Calculated properties

| formula | symmetry | case | method | result |
|---|---|---|---|---|
| hcp Ru | P63/mmc, no. 194 | - | DFT (r2SCAN) | density of states within about 0.4 eV of the Fermi energy 0.755 states/eV per atom |
| NbRu2Al | P4/mmm | neutral Ru vacancy, 32-atom cell | DFT (LDA) | mean radial displacement of the defect's first coordination shell (positive outward) -0.035 angstrom; largest displacement of a host atom 0.097 angstrom |